Simulation summary

compound, space group, theory, DOS at EF [per eV per atom]
Ca3Pd2Sn4, C2/m, DFT (r2SCAN), 0.45